Computed values

r2SCAN meta-GGA predicts that CrMnCoSi [F-43m, no. 216] (remark: doubtful) has an atomic volume of 12.4 Å^3/atom.